DFT results

According to r²SCAN, AlGaSSe2 in Cc has an average nearest-neighbor distance around Ga (CN = 4) of 2.392 Å and an average nearest-neighbor distance around Al (CN = 4) of 2.368 Å.

According to r2SCAN+D3(BJ), Ga3InS2Te2 in Pm has an average nearest-neighbor distance around Ga (CN = 4) of 2.496 Å and an average nearest-neighbor distance around In (CN = 4) of 2.706 Å.

According to HSE, Al3GaHg2Se4Te4 in C2 has an average nearest-neighbor distance around Ga (CN = 4) of 2.534 Å and an average nearest-neighbor distance around Al (CN = 4) of 2.515 Å.

At the r2SCAN+D3(BJ) level, Al3Ga2InSe3Te3 in Cm shows an average nearest-neighbor distance around Ga (CN = 4) of 2.551 Å and an average nearest-neighbor distance around Al (CN = 4) of 2.549 Å.

At the r²SCAN level, InGa5PAs5 in Cm shows an average nearest-neighbor distance around Ga (CN = 4) of 2.453 Å.

According to r²SCAN, AlGa3S4Se2 in Cm has an average nearest-neighbor distance around Ga (CN = 4) of 2.332 Å and an average nearest-neighbor distance around Al (CN = 4) of 2.305 Å.

At the GGA-PBEsol level, AlGaIn2Se4 in Pm shows an average nearest-neighbor distance around Ga (CN = 4) of 2.533 Å and an average nearest-neighbor distance around Al (CN = 4) of 2.527 Å.

At the r2SCAN+D3(BJ) level, Al5GaTe6 in Cm shows an average nearest-neighbor distance around Ga (CN = 4) of 2.636 Å and an average nearest-neighbor distance around Al (CN = 4) of 2.634 Å.

According to r2SCAN+D3(BJ), Ga4S2SeTe in Cm has an average nearest-neighbor distance around Ga (CN = 4) of 2.444 Å.

According to r²SCAN, Al4GaInN12Sc6 in Cm has an average nearest-neighbor distance around Ga (CN = 4) of 1.969 Å and an average nearest-neighbor distance around In (CN = 4) of 2.134 Å.

According to GGA-PBEsol, Al2BGaInP5 in Cm has an average nearest-neighbor distance around Ga (CN = 4) of 2.340 Å and an average nearest-neighbor distance around Al (CN = 4) of 2.344 Å.

At the r2SCAN+D3(BJ) level, AlGa5Te6 in Cm shows an average nearest-neighbor distance around Ga (CN = 4) of 2.610 Å and an average nearest-neighbor distance around Al (CN = 4) of 2.604 Å.